Within WC, Hf3Fe2Ni (P4/mmm) is found to have a density of states within about 0.4 eV of the Fermi level of 0.816 states/eV per atom.